Calculated properties

Within DFT (r2SCAN), a (001) slab of tetragonal Hf1 Nb1 O4 (space group I4_1/a) (5.2 Å film) is found to have a work function Φ of 3.66 eV. Within DFT (LDA), a 2D form of NbSe<sub>4</sub>W (space group Cm, #8) (number of layers: 1) is found to have a work function Φ of 5.63 eV. Within rev-vdW-DF2, Cd<sub>3</sub>Sc(0001) surface (space group P6<sub>3</sub>/mmc, #194) (9.6 Å thick layer) is found to have a work function Φ of 4.15 eV. MnP-type chromium(III) phosphide(100) surface (space group Pnma, #62) (10.6 Å thick layer) was studied in DFT (r2SCAN) (remark: doubtful), where its work function Φ equals 4.97 eV.